DFT results

Al replacing Hf paired with Si replacing Hf (Al_Hf–Si_Hf) in m-hafnium(IV) oxide (charge -1, C1 symmetry, atom: the defect's Si, with 4 O as neighbours) was studied in DFT-r2SCAN, where its Einstein frequency along the stiffest axis (all other atoms fixed) equals 663 cm⁻¹, its single-atom vibrational frequency along the axis of intermediate stiffness with all other atoms frozen equals 629 cm⁻¹ and its lowest vibrational wavenumber from the single-atom partial Hessian (all other atoms frozen) equals 528 cm⁻¹.
Within RPBE at r2SCAN's lattice, C replacing N (C_N) in sinoite (disilicon dinitride oxide) (charge 0, C1 symmetry, atom: the defect's C, with 3 Si as neighbours) is found to have an Einstein frequency along the stiffest axis (all other atoms fixed) of 906 cm⁻¹.
Within DFT-r2SCAN, F on O's site next to a vacancy of Si in alpha-quartz SiO2 (P3221) (charge 0, C1 symmetry, atom: the defect's O, with 1 O and 1 Si as neighbours) is found to have an Einstein frequency along the stiffest axis (all other atoms fixed) of 722 cm⁻¹, a single-atom vibrational frequency along the axis of intermediate stiffness with all other atoms frozen of 581 cm⁻¹ and a lowest vibrational wavenumber from the single-atom partial Hessian (all other atoms frozen) of 277 cm⁻¹.
A Bi substitutional paired with interstitial Si (Bi_Si–Si_i) in Si (elemental silicon) (charge 0, Cs symmetry, atom: the defect's Si, with 4 Si and 1 Bi as neighbours) was studied in DFT-r2SCAN (remark: further local modes may be missing), where its Einstein frequency along the stiffest axis (all other atoms fixed) equals 380 cm⁻¹, its single-atom vibrational frequency along the axis of intermediate stiffness with all other atoms frozen equals 309 cm⁻¹, its lowest vibrational wavenumber from the single-atom partial Hessian (all other atoms frozen) equals 291 cm⁻¹ and its ωE (stiffest axis, all other atoms clamped, 64-site cell, 1 k-point) equals 379 cm⁻¹.
Sr replacing Hf paired with an interstitial H atom (Sr_Hf–H_i) in HfZrO4 (hafnium zirconate) (Pc) (polar orthorhombic phase, Hf and Zr in alternate (001) planes, charge -3, C1 symmetry, atom: the defect's H, with 1 Zr, 1 Hf, 4 O and 1 Sr as neighbours) was studied in DFT-r2SCAN, where its Einstein frequency along the stiffest axis (all other atoms fixed) equals 1460 cm⁻¹, its single-atom vibrational frequency along the axis of intermediate stiffness with all other atoms frozen equals 1225 cm⁻¹ and its lowest vibrational wavenumber from the single-atom partial Hessian (all other atoms frozen) equals 1097 cm⁻¹.
Within PBEsol at r2SCAN's lattice, N replacing C paired with a missing Si atom (N_C–V_Si) in 4H-carborundum (P6_3mc) (4H polytype, charge -1, Cs symmetry, atom: the defect's N, with 3 Si as neighbours) is found to have an Einstein frequency along the stiffest axis (all other atoms fixed) of 753 cm⁻¹.
Within DFT-r2SCAN, a missing Ga atom paired with an interstitial H atom (V_Ga–H_i) in β-gallium sesquioxide (C2/m) (charge -1, at a 4-fold site of Ga, Cs symmetry, atom: the defect's H, with 1 O as neighbours) is found to have an Einstein frequency along the stiffest axis (all other atoms fixed) of 3473 cm⁻¹, a single-atom vibrational frequency along the axis of intermediate stiffness with all other atoms frozen of 874 cm⁻¹ and a lowest vibrational wavenumber from the single-atom partial Hessian (all other atoms frozen) of 698 cm⁻¹.
Antisite N on the Si sublattice (N_Si) in β-trisilicon tetranitride (charge +2, Cs symmetry, atom: the defect's N, with 3 N as neighbours) was studied in DFT-r2SCAN, where its Einstein frequency along the stiffest axis (all other atoms fixed) equals 1016 cm⁻¹, its single-atom vibrational frequency along the axis of intermediate stiffness with all other atoms frozen equals 960 cm⁻¹ and its lowest vibrational wavenumber from the single-atom partial Hessian (all other atoms frozen) equals 518 cm⁻¹.
Within DFT-r2SCAN, a missing Hf atom paired with an interstitial H atom (V_Hf–H_i) in zircon-type hafnium(IV) silicate (charge -1, C1 symmetry, atom: the defect's O, with 1 O, 1 Si and 1 Hf as neighbours) (remark: further local modes may be missing) is found to have an Einstein frequency along the stiffest axis (all other atoms fixed) of 693 cm⁻¹, a single-atom vibrational frequency along the axis of intermediate stiffness with all other atoms frozen of 610 cm⁻¹ and a lowest vibrational wavenumber from the single-atom partial Hessian (all other atoms frozen) of 323 cm⁻¹.
P replacing Al (P_Al) in α-aluminum(III) oxide (charge +2, C3 symmetry, atom: the defect's P, with 6 O as neighbours) was studied in PBEsol at r2SCAN's lattice, where its Einstein frequency along the stiffest axis (all other atoms fixed) equals 559 cm⁻¹.
Within DFT-r2SCAN, N on As's site in zinc-blende GaAs (F-43m) (charge 0, Td symmetry, atom: the defect's N, with 4 Ga as neighbours) is found to have an Einstein frequency along the stiffest axis (all other atoms fixed) of 437 cm⁻¹, a single-atom vibrational frequency along the axis of intermediate stiffness with all other atoms frozen of 437 cm⁻¹ and a lowest vibrational wavenumber from the single-atom partial Hessian (all other atoms frozen) of 437 cm⁻¹.
S replacing Si (S_Si) in zinc-blende GeSi (F-43m) (an ordered alloy, charge +2, Td symmetry, atom: the defect's S, with 4 Ge as neighbours) was studied in HSE06 at r2SCAN's lattice, where its ωE (stiffest axis, all other atoms clamped, 64-site cell, 1 k-point) equals 238 cm⁻¹.
Within DFT-r2SCAN, an interstitial H atom paired with an interstitial H atom (H_i–H_i) in MgO (magnesium monoxide) (charge 0, C3v symmetry, atom: the other of the defect's two H, with 1 H and 3 Mg as neighbours) (remark: the structure may be metastable in r2SCAN; the structure changed as it relaxed) is found to have an Einstein frequency along the stiffest axis (all other atoms fixed) of 2136 cm⁻¹, a single-atom vibrational frequency along the axis of intermediate stiffness with all other atoms frozen of 1515 cm⁻¹ and a lowest vibrational wavenumber from the single-atom partial Hessian (all other atoms frozen) of 1511 cm⁻¹.